First-principles data

Crystal	Case	Functional	Remark	Result
Cl-covered Ge(111) with one adatom bound to each topmost Ge	etch step (*Ge)3GeCl + H2O(g) + H2O(g) → (*Ge)3Ge(OH) + HCl(g) + H2O(g) (H2O replacing Cl, with a second H2O as the proton's relay), 1.25 nm² cell	r²SCAN+rVV10	this method missed its lab check on barriers; a lower path may exist	E_a (from the adsorbed state) 0.77 eV; relative TS energy (separated reactants = 0) 0.27 eV; E_a,rev (from adsorbed products) 0.45 eV; overall activation energy (maximum energy rise from any state to any later state, desorption included) 1.02 eV
amorphous SiO2 with 4.1 OH groups per square nanometer	reaction O-H* + O-SiH2(NHtBu)* → (O)2SiH2* + tBuNH2 (later ligand exchange; following O-H* + SiH2(NHtBu)2 → O-SiH2(NHtBu)* + tBuNH2; the grafted Si is bonded to one O of the surface), 1.45 nm² cell	ωB97M-V//r²SCAN+rVV10	r2SCAN+rVV10 missed its lab check on barriers; may be largely strain; one patch of a glass that a learned potential made	E_a (relative to the path's starting point) 0.50 eV; E_a,rev (from adsorbed products) 0.44 eV; overall activation energy, largest rise from any state to a later one, with desorption included 0.82 eV
otherwise H-terminated Si(110)	reaction SiH4(g) → SiH3* + H* (dissociative adsorption) at two top atoms that surface each other across a trough (bare Si and bare Si), 1.25 nm² cell	HSE06-D3(BJ)//r²SCAN+rVV10	r2SCAN+rVV10 missed its lab check on barriers; a barrierless path may exist	E_a from the adsorbed state 0.12 eV; saddle-point energy relative to the separated reactants -0.16 eV; reverse activation energy 2.35 eV; max(E_j − E_i) over all states i and later states j of the reaction path 0.12 eV
fluorine-terminated bixbyite-type In2O3(111) with a F surface density of 3.4 nm⁻²	ligand transfer F* + BCl3 → Cl* + BFCl2, which hands Cl to a top In atom (originally bonded to 3 O and 3 F), 1.78 nm² cell	r²SCAN+rVV10	this method missed its lab check on barriers; a higher saddle may lie on the way; a lower path may exist; the barrier may be largely the molecule's release from another site	E_a from the adsorbed state 1.47 eV; transition-state energy vs. reactants at infinite separation -0.37 eV; reverse activation barrier relative to the adsorbed products 0.85 eV; overall energy barrier, desorption included (largest energy rise from any state to any later state) 1.47 eV
bare GaAs(111)B-(2×2)	reaction Ga(CH3)3(g) → Ga(CH3)2* + CH3* (dissociative adsorption) at two atoms of one trimer (bare As and bare As), 1.66 nm² cell	RPBE//r²SCAN+rVV10	r2SCAN+rVV10 missed its lab check on barriers	E_a from the adsorbed state 1.23 eV; saddle-point energy relative to the separated reactants 1.50 eV; max(E_j − E_i) over all states i and later states j of the reaction path 1.50 eV
hydroxylated monoclinic HfO2(-111) with 2.3 terminal and 2.3 bridging OH/nm²	reaction O-H* + O-Hf(OMe)3* → (O)2Hf(OMe)2* + MeOH (later ligand exchange; following O-H* + Hf(OMe)4 → O-Hf(OMe)3* + MeOH; the grafted Hf is bonded to two O of the surface), 1.31 nm² cell	RPBE//r²SCAN+rVV10	r2SCAN+rVV10 missed its lab check on barriers	activation energy barrier (E_a) 2.07 eV; E_a,rev (from adsorbed products) 0.02 eV; overall activation energy, largest rise from any state to a later one, with desorption included 2.78 eV
H-covered Si0.5Ge0.5(100)-(2×1) in which both atoms of every dimer carry one H each	reaction Ge-H* + SiH4 → Ge-SiH3* + H2, 1.22 nm² cell	HSE06-D3(BJ)//r²SCAN+rVV10	r2SCAN+rVV10 missed its lab check on barriers; one random arrangement of the alloy	activation barrier relative to the adsorbed state 2.01 eV; E_TS − E(separated reactants) 1.70 eV
α-Al2O3(0001) slab with a fluorinated surface holding 10.2 F per nm²	ligand transfer F* + Si(CH3)4 → CH3* + SiF(CH3)3, which hands CH3 to a top Al atom (originally bonded to 2 O and 2 F), 1.37 nm² cell	ωB97M-V//r²SCAN+rVV10	r2SCAN+rVV10 missed its lab check on barriers; a higher saddle may lie on the way; the starting site has a lower form	E_a from the adsorbed state 1.00 eV; transition-state energy vs. reactants at infinite separation 0.64 eV; reverse activation barrier relative to the adsorbed products 1.48 eV; overall energy barrier, desorption included (largest energy rise from any state to any later state) 1.00 eV
β-Si3N4(0001) with 6.0 OH and 6.0 NH per nm², carrying the product of Ru(dmbd)(CO)3 → Ru(dmbd)(CO)2* + CO	reaction Ru(dmbd)(CO)2* + H2 → RuH(CO)2(dmbd·H)*, 1.50 nm² cell	r²SCAN+rVV10	not checked against measurements; a lower path may exist; the saddle may be that of another motion; the slab has a lower form	activation barrier relative to the adsorbed state 0.88 eV; E_TS − E(separated reactants) 0.80 eV
ZrF4 (β polymorph), (-111) surface	ligand transfer F* + HCl → Cl* + HF, which hands Cl to a top Zr atom (originally bonded to 6 F), 1.80 nm² cell	ωB97M-V//r²SCAN+rVV10	r2SCAN+rVV10 missed its lab check on barriers	E_a from the adsorbed state 0.70 eV; transition-state energy vs. reactants at infinite separation 0.31 eV; reverse activation barrier relative to the adsorbed products 0.17 eV; overall energy barrier, desorption included (largest energy rise from any state to any later state) 0.70 eV
otherwise H-covered 4H-SiC(0001) with bilayer steps	reaction B(CH3)3(g) → B(CH3)2* + CH3* (dissociative adsorption; B(CH3)2 goes to the C atom and CH3 to the Si atom) at an atom of a step's edge and a top atom bonded to it (bare C and bare Si), 2.62 nm² cell	rev-vdW-DF2//r²SCAN+rVV10	r2SCAN+rVV10 missed its lab check on barriers	E_a from the adsorbed state 0.10 eV; saddle-point energy relative to the separated reactants -0.35 eV; reverse activation energy 1.98 eV; max(E_j − E_i) over all states i and later states j of the reaction path 0.10 eV
O-precovered Mo(110) (θ = 0.5 ML, threefold hollows, 2×1 structure)	reaction BuSH → SBu* + H* (by S-H scission, on the surface's metal atoms; BuSH = butanethiol), 1.12 nm² cell	optB88-vdW//r²SCAN+rVV10	r2SCAN+rVV10 missed its lab check on barriers	activation barrier relative to the adsorbed state 0.43 eV; E_TS − E(separated reactants) -0.97 eV